SmRh₂Ge₂ (112) (I4/mmm) by RPBE → RPBE molecular adsorption energy of CO₂ -0.65 eV